Calculations on the first intermediate in the aqueous cleavage of the Ge-N bond of GeF3-NH2 (a cluster model of the oxidised surface of a nitride of Ge) by OH⁻ (3 further explicit waters, etchant at 1 mol/L, associative path; at this point: adduct) with ωB97M-V/SMD//B3LYP-D4 yield a Ge-N WBO (bond to leaving group) of 0.81, an IAO atomic charge at the Ge centre of 1.80 e, a charge of the departing N atom in the intrinsic atomic orbital basis of -0.95 e and a bond order (Wiberg) of the new Ge–O linkage of 0.72. With ωB97M-V/SMD//B3LYP-D4, we obtain for the fifth transition state in the aqueous cleavage of the Ge-N bond of GeF3-NHGe(OH)3 (a cluster model of the oxidised surface of a nitride of Ge) by H3PO4 (3 further explicit waters, etchant at 1 mol/L, associative path; at this point: Ge-N breaks) a Ge-N WBO (bond to leaving group) of 0.05, an IAO atomic charge at the Ge centre of 1.86 e and a charge of the departing N atom in the intrinsic atomic orbital basis of -0.95 e.